crystal  system  method  remark  electron affinity measured from the bulk E$_{C}$ to the mean of the two surface vacuum levels [eV]
free-standing HfO$_{2}$ slab (parent phase: tetragonal P42/nmc, orientation: (112), cation layers: 8)  indexed on a 3.6 × 3.6 × 5.2 Å cell, with 1 × (O replaced by 2 Cl) on each face per 36 Å² cell  r2SCAN+rVV10  not checked against measurements; it may have no barrier to the lower form; only metastable; the k-mesh can miss a band edge  4.38